Task: estimate the PET-MAD-S 1.6 (machine-learned potential) result for Ga3SbNAs3 (Amm2) (on the lattice of Ga3AlNAs3) (remark: without LO-TO splitting).
Answer: maximum zone-center phonon frequency (no LO-TO splitting) 526 cm-1